formula & symmetry & case & theory & DOS near E$_F$ (about ±0.2 eV) [states/eV per atom] \\
\hline
Pd3Bi & Pmmn & on the lattice of Pd3Sn & r2SCAN-L & 0.547 \\